* Y2CdPb3 (Cmmm): r²SCAN rigidity modulus 27 GPa, Young's modulus E 70 GPa
* calcium iron oxide CaFe3O5 (Cmcm, orthorhombic): r²SCAN rigidity modulus 82 GPa, Young's modulus E 214 GPa
* bismuth gallium telluride BiGaTe (Pnma, orthorhombic): r²SCAN+rVV10 rigidity modulus 19 GPa, Young's modulus E 47 GPa
* LiLuS2 (R-3m): r²SCAN rigidity modulus 35 GPa, Young's modulus E 87 GPa
* Ga2 Se1 Si1 (I-42d, tetragonal): r²SCAN+rVV10 rigidity modulus 38 GPa, Young's modulus E 96 GPa
* copper magnesium indium telluride CuMgInTe3 (I-42d, tetragonal): r²SCAN+rVV10 rigidity modulus 18 GPa, Young's modulus E 47 GPa
* Tm13In2 intermetallic (P-1, triclinic): r²SCAN+rVV10 rigidity modulus 25 GPa, Young's modulus E 65 GPa
* ScCrO3 (R3c): r²SCAN rigidity modulus 98 GPa, Young's modulus E 253 GPa
* Sb1 Sc3 Te2 (C2/c, monoclinic): r²SCAN rigidity modulus 37 GPa, Young's modulus E 94 GPa
* cerium thorium silicide CeThSi4 (I-4m2, tetragonal): r²SCAN rigidity modulus 40 GPa, Young's modulus E 105 GPa
* C1 Ce2 N2 O2 (P-3m1, trigonal): r²SCAN rigidity modulus 21 GPa, Young's modulus E 59 GPa
* Ti5CuGa3 intermetallic (P6_3/mcm, hexagonal): PBEsol rigidity modulus 75 GPa, Young's modulus E 189 GPa
* indium bismuth antimonide In4BiSb3 (P-43m, cubic): r²SCAN+rVV10 rigidity modulus 21 GPa, Young's modulus E 54 GPa
* ordered ZnTe0.5S0.5 (Cm, monoclinic): r²SCAN rigidity modulus 30 GPa, Young's modulus E 77 GPa
* nickel zinc germanide Ni2Zn2Ge (P-3m1, trigonal): PBEsol rigidity modulus 61 GPa, Young's modulus E 160 GPa
* hafnium chromium boride HfCrB4 (P6/mmm, hexagonal): r²SCAN rigidity modulus 217 GPa, Young's modulus E 501 GPa
* calcium gallium oxide Ca3Ga4O9 (Cmm2, orthorhombic): r²SCAN+rVV10 rigidity modulus 44 GPa, Young's modulus E 116 GPa
* C1 Ge1 Mn3 (I4/mcm, tetragonal): r²SCAN rigidity modulus 91 GPa, Young's modulus E 225 GPa
* ordered Mg0.25Cd0.75S (Pmn2_1, orthorhombic): r²SCAN+rVV10 rigidity modulus 17 GPa, Young's modulus E 46 GPa
* CuZnMoO5 (C2/m): r²SCAN+U rigidity modulus 24 GPa, Young's modulus E 62 GPa
* YbTe (Fm-3m): r²SCAN rigidity modulus 31 GPa, Young's modulus E 75 GPa
* lead scandium selenide PbSc4Se3 (I4/mmm, tetragonal): r²SCAN rigidity modulus 47 GPa, Young's modulus E 119 GPa
* calcium vanadium oxide CaV2O6 (C2/m, monoclinic): r²SCAN+rVV10 rigidity modulus 28 GPa, Young's modulus E 67 GPa
* NdPdBi2 intermetallic (P4/nmm, tetragonal): r²SCAN+rVV10 rigidity modulus 26 GPa, Young's modulus E 70 GPa